[DFT-PBEsol] CdPbSTe (R3m, #160): enthalpy of formation = -0.39 eV/atom